First-principles data

Q: What does r²SCAN+rVV10 give for Hf$_{9}$Os$_{7}$Hg$_{2}$Sb$_{2}$ [P4mm]?
A: The ρ is 15.62 g/cm3, the cohesive energy of the solid is 6.93 eV per atom and the DOS(E$_{F}$) is 0.305 per eV per atom.

Q: What does DFT (PBE) give for lithium hydrogen fluoride [R$\bar{3}$m]?
A: The ρ is 2.15 g/cm3, the formation energy ΔE$_{cp}$ relative to the most competing phases is -38 meV per atom and the cohesive energy of the solid is 3.87 eV per atom.
In the lab, it shows a density of 2.22 g/cm³.